{"compound": "W", "space_group": "Pm-3n", "system": "Ti substituting for W (14-fold site), 6.25% Ti", "method": "rSCAN", "DOS near EF (about ±0.4 eV) [states/eV per atom]": 0.497}
{"compound": "GaRhY", "space_group": "Pnma, orthorhombic", "system": "neutral Ga vacancy, 24-atom cell", "method": "r²SCAN", "average nearest-neighbor outward relaxation at the defect site [angstrom]": 0.068, "largest displacement magnitude among host-lattice atoms [angstrom]": 0.241}